crystal  space group  case  functional  result
V3Ir  Fm-3m  (110) surface, 6.3 Å film  r²SCAN  electron work function 4.73 eV
trigonal La3P2S(11-20) surface  #164  t_film = 10.5 Å  optB86b-vdW  average DOS within approximately ±0.2 eV of the Fermi level 0.263 states/eV per atom